PBEsol run on Ru impurity at the fcc Rh Σ9 (221)[1-10] symmetric tilt GB, 1.15 solute atoms per nm² (remark: the same calculation in r2SCAN missed its lab check) finished: segregation energy from its most stable site in bulk Rh (negative if bound) (most stable site) = -0.05 eV